First-principles data

1. amorphous SiO2 with 4.1 OH per nm², isopropanol adsorbed, 1.45 nm² cell, gas at 10 Pa: transition-state theory on rev-vdW-DF2//r2SCAN+rVV10 (remark: not checked against measurements; one patch of a glass that a learned potential made; the slab has a lower form) common logarithm of the fraction of sites occupied by the intact molecule at equilibrium at 250 °C, disregarding reactions -3.6
2. bare W(110), tetrakis(tert-butoxo)hafnium adsorbed on a full inhibitor layer of butanal (bound by butanal → C4H7O* + ½ H2; 4.0 per nm²), less one molecule per cell,, 1.48 nm² cell, gas at 10 Pa: transition-state theory on r2SCAN+rVV10 (remark: not checked against measurements; with estimated vibrations) common logarithm of the fraction of sites occupied by the intact molecule at equilibrium at 250 °C, disregarding reactions -6.9
3. Ru (0001), bare, tetrakis(dimethylamido)hafnium adsorbed on a full inhibitor layer of methanethiol (bound by MeSH → CH3S* + ½ H2; 6.3 per nm²), less one molecule per cell,, surface cell area 1.57 nm², p = 10 Pa: transition-state theory on rev-vdW-DF2//r2SCAN+rVV10 (remark: not checked against measurements; the inhibitors move aside, over an unknown barrier; with estimated vibrations) common logarithm of the fraction of sites occupied by the intact molecule at equilibrium at 250 °C, disregarding reactions -16.2
4. amorphous Al2O3 with 7.2 OH/nm², bis(ethylcyclopentadienyl)ruthenium adsorbed on a full inhibitor layer of aniline (bound by aniline + OH* → C6H6N* + H2O; 4.5 per nm²), less one molecule per cell,, surface cell area 1.11 nm², p = 10 Pa: transition-state theory on optB88-vdW//r2SCAN+rVV10 (remark: not checked against measurements; crowded by its periodic images; one patch of a glass that a learned potential made; the slab has a lower form; with estimated vibrations) common logarithm of the fraction of sites occupied by the intact molecule at equilibrium at 250 °C, disregarding reactions -5.9
5. a-Si3N4 with 4.3 NH2/nm² and 4.3 NH/nm², tricarbonyl(trimethylenemethane)ruthenium adsorbed on a full inhibitor layer of hexafluoroacetylacetone (enol) (bound by Hhfac + NH2* → C5HO2F6* + NH3; 1.7 per nm²), less one molecule per cell,, surface cell area 1.16 nm², p = 10 Pa: transition-state theory on rev-vdW-DF2//r2SCAN+rVV10 (remark: not checked against measurements; one patch of a glass that a learned potential made; the slab has a lower form; with estimated vibrations) common logarithm of the fraction of sites occupied by the intact molecule at equilibrium at 250 °C, disregarding reactions -8.1